Calculated properties

amorphous Ga-Zn-O with Ga:Zn = 5:1, O atom (neighbours Ga at 1.83 Å (which has 4 O), Ga at 1.87 Å (4 O), Zn at 2.01 Å (4 O); H at 2.13 Å; 2.13 Å from the defect) at interstitial H (charge 0; as H on metal; nearest metals Zn at 1.9 Å, Ga at 1.9 Å, Ga at 2.2 Å, Ga at 2.9 Å and Zn at 2.9 Å) by HSE06 on r²SCAN geometries (remark: a learned potential made the glass; this form is never the stable one in HSE06) → ¹⁷O isotropic hyperfine coupling constant -43.9 MHz, principal ¹⁷O HFCC (smallest in magnitude) -24.3 MHz, ¹⁷O hyperfine tensor eigenvalue of second-largest magnitude -24.5 MHz, principal ¹⁷O hyperfine coupling constant of largest magnitude -83.0 MHz
gas-phase dissociative ionization e⁻ + RhCp(CO)(NCMe) → RhCp(NCMe) + CO⁺ + 2 e⁻, NCMe: acetonitrile by B2GP-PLYP-D3(BJ)//ωB97X-D3(BJ) (remark: not checked against measurements) → reaction threshold energy from thermochemistry at 0 K 16.60 eV
reaction Ta((CH3)3CN)(N(CH3)2)(NH)* → Ta((CH3)3CN)(N(CH3)2)* + NH* on N-terminated ε-TaN(10-11) by r²SCAN+rVV10//rev-vdW-DF2 (remark: this method puts whole depositions too far uphill) → ΔE of reaction with adsorbates at infinite separation 0.16 eV
tetragonal (P42/nmc) Hf0.5Zr0.5O2 with Gd on 6.25% of the cation sites and compensating vacancies on 1.56% of the O sites, clamped to the polar phase's (001) plane at -2% biaxial strain, in its own lowest orientation, one quasi-random Hf15Zr15Gd2O63 cell by HSE06 on r²SCAN+rVV10 geometries (remark: the same calculation in r2SCAN+rVV10 missed its lab check) → ΔE relative to the polar Pca2_1 film 7.7 meV per formula unit
reaction Rh(acac)(cod)* → Rh(CH3C(O)CHC(CH2)O)(cod)* + H* on Rh(111), acac: acetylacetonate, cod: 1,5-cyclooctadiene by harmonic transition-state theory on optB88-vdW//rev-vdW-DF2 (remark: the same calculation in rev-vdW-DF2 missed its lab check on barriers) → 200 °C forward rate constant, log10(k/s⁻¹) 8.4, 300 °C forward rate constant, log10(k/s⁻¹) 9.2, 400 °C forward rate constant, log10(k/s⁻¹) 9.8, log10 of the reverse rate constant in s⁻¹ at 300 °C, per site at unit coverages 6.5, log₁₀ of the surface reaction probability per collision from the gas phase at 300 °C 0.0
disordered RuO₂ on Ru(0001) with an OH density of 3.8 nm⁻² (ruthenium native-oxide model), reaction MoOCl4 → MoCl4* + O*, in-plane cell area 1.57 nm² by RPBE//r²SCAN+rVV10 (remark: not checked against measurements; its electronic state is in doubt; one patch of a glass that a learned potential made; the product is barely a minimum; the reference surface relaxed to a lower form; the surface rearranged as it relaxed) → E(adsorbed products) − E(separated reactants) 0.49 eV
baddeleyite-type hafnium oxide, B interstitial (Bᵢ), overall spin moment 1 μB when the defect charge is -2, 0 μB when it is -3, metastable arrangement when it is -2 by HISS (remark: one charge is never the lowest (negative U); such values missed their lab check) → photon energy of vertical emission on electron capture at charge -2, if radiative 0.40 eV, vertical photoionisation energy for electron release from charge state -3 2.34 eV
aqueous cleavage of the Si-O bond of Si(CH2SiH3)(OH)2-OSiH3 (a cluster model of a low-k film or a silane's monolayer) by HF, associative attack at 1 molar etchant, with 3 more water molecules included explicitly by ωB97M-V/SMD//B3LYP-D4 (remark: this method missed its lab check) → electronic energy ΔE of the prereaction complex referenced to the free reactants -36.0 kJ/mol, electronic energy of the first saddle point (Si–F bond making with 2 H transfers) relative to the separated-reactant asymptote -1.4 kJ/mol, electronic energy ΔE of the first intermediate (an adduct) with the separated reactants as zero -15.5 kJ/mol, second-step (H transfer) transition-state electronic energy relative to the reactants at infinite separation -13.5 kJ/mol, INT2 (adduct) electronic energy relative to infinitely separated reactants -23.7 kJ/mol, electronic energy of the third saddle point (Si-O breaking) relative to the separated-reactant limit -17.7 kJ/mol
amorphous Al₂O₃ film with Mo(110) top and bottom electrodes and 6.2 × 10¹⁴ cm⁻² of extra oxygen, Al atom (bonded to 5 O at 1.77 to 1.97 Å; 5.0 Å into the amorphous Al2O3 from the electrode's outer plane) in a stack by DFT-r2SCAN (remark: one small model of the interface; the stack has a lower, rebuilt form) → ground-state net Bader charge on the aluminum atom 2.59 e, electron gain on the core-hole atom in bands within about 1 eV of the Fermi level 0.01
aqueous cleavage of the Si-N bond of Si(NHSiH3)3-NH2 (a cluster model of silicon nitride) by HO2⁻ (keeping its O-O bond), associative attack at 1 molar etchant, with 3 more water molecules included explicitly by LC-ωPBE-D3(BJ)/SMD//B3LYP-D4 (remark: this method missed its lab check) → Gibbs energy of the third reaction intermediate (adduct) minus the summed Gibbs energies of the individual reactants at 25 °C 30.5 kJ/mol, ΔG(isolated reactants → Si–N cleavage TS4) at 25 °C 42.0 kJ/mol, ΔG(separated reactants → product complex) at 25 °C -19.0 kJ/mol
diamond cubic silicon in Fd3̄m, substitutional S (S(Si)), net charge: +1, unpaired electrons: 1 by DFT-r2SCAN → minimum sulfur–silicon separation r_min 2.40 angstrom, spring constant for stretching between sulfur and the closest silicon atom 2.0 eV/Å², sulfur–silicon separation for the 2nd through 4th closest neighboring silicon atoms 2.47 angstrom, S–Si stretching force constant for the 2nd to 4th nearest Si atoms 0.1 eV/Å²
[In(H₂O)₆]³⁺(aq) + SO₃²⁻(aq) ⇌ [In(SO₃)(H₂O)₅]⁺(aq) + H₂O, ligand, in any protonation state: sulfite by r²SCAN-D4/SMD//B3LYP-D4 with no outer waters (remark: the same calculation in ωB97M-V/SMD missed its lab check; the method's mean absolute error on like measurements is 8.8 log units) → log K for binding at 25 °C 25.9
shorted thin-film capacitor of wurtzite-structured AlN(0001) with C-terminated TaC(111) as top and bottom electrodes, 8 cation planes thick, rock-salt TaC strained to fit the film, abrupt single-domain model, at the interface that the polarization points away from by r²SCAN+rVV10 (remark: not checked against measurements) → areal density of contacts between nitrogen in the film and carbon in the electrode 12.0 per nm², closest N(film)···C(electrode) contact 1.47 angstrom, average N–C contact length (N in the film, C in the electrode) 1.47 angstrom
Ir(CH₂CHCH₂)(CO)₂* decomposition to Ir(CO)₂* + CH₂CHCH₂* on an Si-terminated IrSi(011) slab with axes labelled so that b < a < c by harmonic transition-state theory on optB88-vdW//rev-vdW-DF2 (remark: the same calculation in rev-vdW-DF2 missed its lab check on barriers) → 200 °C forward rate constant, log10(k/s⁻¹) 12.8, 300 °C forward rate constant, log10(k/s⁻¹) 12.8, 400 °C forward rate constant, log10(k/s⁻¹) 12.8, log10 of the reverse rate constant in s⁻¹ at 300 °C, per site at unit coverages 6.0
the gas-phase dissociation Rh(O)H → RhO + H by ωB97M-V//ωB97X-D3(BJ) (remark: not checked against measurements) → bond dissociation energy (BDE) at 0 K 2.45 eV
oxygen interstitial defect in amorphous In-Ga-Zn oxide of metal composition In:Ga:Zn = 2:1:2, incorporated as peroxide when the defect charge is 0, one O forming bonds of 1.94 and 1.95 Å to Zn, the other of 1.90 Å to Ga and 2.10 Å to Zn by DD-PBE0 (remark: a learned potential made the glass; not checked against measurements, and a related check on crystals missed; a single hole may be bound too weakly; one site in one model) → defect correlation energy U_eff -1.28 eV